Simulation summary

With hybrid DFT (HSE06), we obtain for Al$_{2}$SiTe (I$\bar{4}$2d) a volume of 26.4 Å³ per atom.
With r2SCAN+rVV10, we obtain for CrCd3Al28Sb32 (P-43m) an energy of formation of -0.17 eV per atom.
With DFT (r2SCAN), we obtain for Mo$_{2}$Ta (P4/mmm) a density of 12.66 g/cm³, an energy above competing phases of 19 meV/atom, a cohesive energy of 6.57 eV/atom and a states at Fermi level of 0.44 per eV per atom.
With DFT (r2SCAN), we obtain for a (501)-oriented Zn$_{7}$Cu$_{11}$Pd$_{2}$ surface (Pmmm) a surface energy of 1.32 J/m².
With DFT-PBEsol, we obtain for CdRu$_{4}$Hf$_{2}$Te (I4$_{1}$/amd) a density of 12.91 g/cm³, an energy above competing phases of 133 meV/atom and a states at Fermi level of 0.10 per eV per atom.
Calculations on Mo$_{3}$BaN$_{6}$ (P$\bar{6}$2m) with DFT (r2SCAN) (remark: the magnetic order is undecided) yield a largest atomic moment of 0.18 μB, a magnetisation of 0.00 T, a size of the spin polarisation at Fermi level of 0.00 % and a lead of parallel spins over the best other order of -4 meV per magnetic atom.
Calculations on Sc$_{2}$Ca$_{3}$S$_{5}$ (R$\bar{3}$m) with r2SCAN+rVV10 yield a density of 3.01 g/cm³, an energy above competing phases of 30 meV/atom, a cohesive energy of 5.37 eV/atom and a states at Fermi level of 0.22 per eV per atom.
With HSE06+D3, we obtain for Mg2GeS3 (P21/m) a computed band gap of 0.77 eV.
With DD-r2SCANH with spin-orbit coupling, we obtain for Al2Ge2O7 (P2/m) a computed band gap of 6.18 eV.
With r2SCAN+U, we obtain for Tl2Ni2O7 (Imma) a bulk modulus of 200 GPa.
Calculations on NiO$_{2}$ (Pnma) with r2SCAN+U+rVV10 yield a net moment of 0.00 μB per atom.
Calculations on Fe$_{2}$BiLaO$_{6}$ (R3) with r2SCAN+U yield a largest longitudinal piezoelectric strain coefficient of 18.1 pC/N, a largest longitudinal piezoelectric stress coefficient of 3.59 C/m², a largest transverse coefficient e31,f of a clamped film of 1.59 C/m², a hydrostatic piezoelectric coefficient of 18.5 pC/N, a least principal strain coefficient in a field along the polar axis of 0.4 pC/N and a largest piezoelectric shear coefficient of 29.6 pC/N.
With DFT (r2SCAN), we obtain for CaAg4Sb2 (R-3m) a net moment of 0.00 μB per atom.
Calculations on In$_{3}$Bi$_{2}$Sb$_{4}$S$_{12}$Cl$_{3}$ (C2/m) with r2SCAN+rVV10 yield a density of 5.25 g/cm³, an energy above competing phases of 20 meV/atom and a cohesive energy of 3.34 eV/atom.
With DFT (r2SCAN), we obtain for ScHfTe3 (R-3) a net moment of 0.00 μB per atom.
Calculations on Cr$_{2}$BaP$_{2}$ (I4/mmm) with DFT (r2SCAN) yield a shear modulus of 38 GPa and a Young's modulus of 94 GPa.